DFT results

HSE06 hybrid DFT gives Au<sub>4</sub>InNi in P4/mmm, No. 123 a theoretical energy gap of 0.00 eV.

Measurements on YC2 (I4/mmm) find a band gap of 0 eV (CaC2 type (C11a), body-centred tetragonal, a metal, no gap). HSE03 predicts that tetragonal YC2 in I4/mmm has a theoretical energy gap of 0.00 eV.

When Zn2SiO4 (willemite, R-3) is measured, the band gap is 5.4 eV. HSE06 hybrid DFT predicts that zinc silicate phase II has a theoretical energy gap of 4.74 eV.

HISS predicts that AlCu<sub>3</sub>S<sub>4</sub> in I-42m, No. 121 has a theoretical energy gap of 0.00 eV.

DFT-LDA predicts that Al<sub>4</sub>CaIrSi<sub>2</sub> in P4/mmm, No. 123 has a theoretical energy gap of 0.00 eV.

Experimentally, unstrained GeO2 (rutile, P42/mnm) has a band gap of 4.68 eV. HSE06 hybrid DFT gives rutile GeO2 in P42/mnm (+0.8% uniaxial strain along [110]) a theoretical energy gap of 3.64 eV.

HSEsol predicts that C<sub>3</sub>TaTi<sub>5</sub> in P31m, No. 157 has a theoretical energy gap of 0.00 eV.

evGW@r2SCAN gives Na2PbGeCl6 in R3 a theoretical energy gap of 6.44 eV.

LAK predicts that K2NiF4-type dicalcium silicate has a theoretical energy gap of 5.01 eV.

In experiments on unstrained CoB (Pnma), the band gap is 0 eV (a metal, no gap). HISS predicts that cobalt monoboride (CoB) in Pnma, No. 62 (under biaxial strain of +1.6% in the (001) plane, other dimensions fixed) has a theoretical energy gap of 0.00 eV.

DFT-LDA gives AlAs<sub>2</sub>In<sub>5</sub>Sb<sub>4</sub> in P3m1, No. 156 ((0001) plane strained biaxially by +1%) a theoretical energy gap of 0.00 eV.

GW (G0W0@r2SCAN) gives Al<sub>2</sub>CaGe<sub>2</sub>O<sub>8</sub> in P-3, No. 147 a theoretical energy gap of 6.86 eV.

HSE12s predicts that ZrAuIn in P63/mmc has a theoretical energy gap of 0.00 eV.

HSE06 hybrid DFT gives Ba4PbO5 in I4 (+1% biaxial strain in the (001) plane) a theoretical energy gap of 3.44 eV.

In experiments on unstrained CuGaS2 (I-42d), the band gap is 2.46 eV (single crystal, 110 K, direct, A transition, E parallel c, stoichiometric yellow crystal, reflection). HSE06 hybrid DFT gives chalcopyrite copper gallium sulfide ((001) plane strained biaxially by +0.75%) a theoretical energy gap of 2.12 eV.

SCAN gives AuNiPb<sub>2</sub> in P-3m1, No. 164 ((10-10) plane strained biaxially by -3.6%) a theoretical energy gap of 0.00 eV.

B1WC gives SrSnSSe in Pmm2 a theoretical energy gap of 0.96 eV.

HISS+SOC gives Cd<sub>2</sub>Hg<sub>2</sub>SSe<sub>3</sub> in P3m1, No. 156 a theoretical energy gap of 0.83 eV.

DD-r2SCANH predicts that BaMg<sub>5</sub>P<sub>4</sub> in P-3m1, No. 164 has a theoretical energy gap of 1.78 eV.

HSE06 hybrid DFT predicts that CN<sub>5</sub>Ti<sub>6</sub> in P-3m1, No. 164 has a theoretical energy gap of 0.00 eV.

rev-vdW-DF2 gives Al<sub>3</sub>Si<sub>2</sub>Sr<sub>3</sub>Zn in P-62m, No. 189 a theoretical energy gap of 0.00 eV.

HISS gives NiGe in P4/nmm (-1.5% biaxial strain in the (110) plane) a theoretical energy gap of 0.00 eV.

HSE06 hybrid DFT predicts that KMg<sub>2</sub>P<sub>2</sub>Rb in P4mm, No. 99 has a theoretical energy gap of 2.33 eV.

HISS gives OsP<sub>4</sub>Si<sub>4</sub> in P1, No. 1 (uniaxial strain ∥ [010]: -1.5%) a theoretical energy gap of 2.37 eV.

optPBE-vdW predicts that CrO<sub>6</sub>Pb<sub>2</sub>Sb in C2/m, No. 12 has a theoretical energy gap of 0.33 eV.

DFT (PBEsol) predicts that Mo<sub>4</sub>Nb<sub>2</sub>W<sub>3</sub> in P-3m1, No. 164 ((0001) plane strained biaxially by +0.5%) has a theoretical energy gap of 0.00 eV.

HSE06 hybrid DFT gives Ga<sub>2</sub>Se<sub>2</sub>Te in I4<sub>1</sub>md, No. 109 ((100) plane strained biaxially by +3%) a theoretical energy gap of 2.33 eV.

r2SCAN meta-GGA gives molybdenum dinitride (MoN<sub>2</sub>) in P6<sub>3</sub>/mmc, No. 194 (at 10 GPa) a theoretical energy gap of 1.22 eV.

mBEEF predicts that sodium hexafluorotantalate (NaTaF<sub>6</sub>) in P4<sub>2</sub>/mcm, No. 132 has a theoretical energy gap of 6.67 eV.

HISS gives HfN<sub>6</sub>Ti<sub>5</sub> in P-3m1, No. 164 a theoretical energy gap of 0.00 eV.

HSE06 hybrid DFT predicts that chromium tetraboride (CrB<sub>4</sub>) in Immm, No. 71 ((001) plane strained biaxially by -0.8%) has a theoretical energy gap of 0.00 eV.

HSE03 predicts that PtZr<sub>3</sub> in Pm-3n, No. 223 has a theoretical energy gap of 0.00 eV.